First-principles data

compound & symmetry & system & functional & remark & net spin moment of the cell [μB] \\
\hline
ZrTiSnS6 & P3m1 & tantalum-for-titanium substitution, substituted fraction x = 1/4 & r2SCAN+rVV10 & doubtful & 1 \\